rev-vdW-DF2 gives ZrGeTe4 (space group Cmc2_1, No. 36) a crystal elongation from the Wulff construction of 1.82. r²SCAN gives BaNd2Mn2O7 (space group I4/mmm, No. 139) a crystal elongation from the Wulff construction of 1, a flatness of the equilibrium crystal shape of 1.24, a Wulff-averaged surface energy of 1.03 J/m2, an E_f of a 5 nm nanoparticle of -2.856 eV/atom, a Wadell sphericity of the Wulff polyhedron of 0.90 and a contribution of {001} to the surface area of the equilibrium crystal shape (ECS) of 33.5 %. r2SCAN+rVV10 gives Sc4Ga2O (space group I4/mmm) a crystal elongation from the Wulff construction of 1, a flatness of the equilibrium crystal shape of 1.25, a percentage area of the main crystallographic form in the equilibrium habit of 28 %, a Wulff-averaged surface energy of 1.439 J/m2, an E_f of a 5 nm nanoparticle of -1.158 eV/atom and a Wadell sphericity of the Wulff polyhedron of 0.94. r²SCAN predicts that double perovskite Ca2InOsO6 has a crystal elongation from the Wulff construction of 1.07, a flatness of the equilibrium crystal shape of 1.003, a percentage area of the main crystallographic form in the equilibrium habit of 21 %, a Wulff-averaged surface energy of 1.39 J/m2, an E_f of a 5 nm nanoparticle of -2.113 eV/atom and a Wadell sphericity of the Wulff polyhedron of 0.95. r²SCAN gives Y3Au (space group Pnma, No. 62) a crystal elongation from the Wulff construction of 1.01, a flatness of the equilibrium crystal shape of 1, a percentage area of the main crystallographic form in the equilibrium habit of 17 %, a Wulff-averaged surface energy of 1.10 J/m2, an E_f of a 5 nm nanoparticle of -0.263 eV/atom and a Wadell sphericity of the Wulff polyhedron of 0.97. r²SCAN predicts that MgHf4N5 (space group I4/m) has a crystal elongation from the Wulff construction of 1.02, a flatness of the equilibrium crystal shape of 1, a Wulff-averaged surface energy of 1.678 J/m2, an E_f of a 5 nm nanoparticle of -1.652 eV/atom and a Wadell sphericity of the Wulff polyhedron of 0.81. r²SCAN gives LaNb2O6 (space group P-1, No. 2) a crystal elongation from the Wulff construction of 1.42, a flatness of the equilibrium crystal shape of 1.044, a percentage area of the main crystallographic form in the equilibrium habit of 20 %, a Wulff-averaged surface energy of 0.87 J/m2, an E_f of a 5 nm nanoparticle of -3.060 eV/atom and a Wadell sphericity of the Wulff polyhedron of 0.90. r²SCAN gives NaTlBaO3 (space group C2/c, No. 15) a crystal elongation from the Wulff construction of 1.127, a flatness of the equilibrium crystal shape of 1.13, a percentage area of the main crystallographic form in the equilibrium habit of 34 %, a Wulff-averaged surface energy of 0.62 J/m2, an E_f of a 5 nm nanoparticle of -1.654 eV/atom and a Wadell sphericity of the Wulff polyhedron of 0.92.